transition-state theory on r²SCAN+rVV10 gives the reaction HfCl4 → HfCl3* + Cl* at a full inhibitor layer of HCOOH (bound by HCOOH + OH* → CHO2* + H2O; 6.7 per nm²) on a-HfO2 with an OH site density of 6.7 sites/nm² (1.19 nm² cell, gas at 10 Pa) (remark: not checked against measurements; from a constrained structure, not a true saddle; one patch of a glass that a learned potential made; other bonds change too; with estimated vibrations) a log10[k(250 °C)/s⁻¹] for the adsorbed precursor state reacting of -4.5.
transition-state theory on optB88-vdW//r²SCAN+rVV10 predicts that the reaction Si-H* + SiCl4 → Si-Cl* + SiHCl3 on hydrogen-passivated Si0.5Ge0.5(100)-(2×1) surface with a single H on every dimer atom (1.22 nm² cell, gas at 10 Pa) (remark: r2SCAN+rVV10 missed its lab check on sticking probabilities; one random arrangement of the alloy; with estimated vibrations) has a log10[k(250 °C)/s⁻¹] for the adsorbed precursor state reacting of -2.4.